Calculated properties

W2BeB (space group Amm2, #38)
functional: GGA-PBE
formation energy: -0.37 eV per atom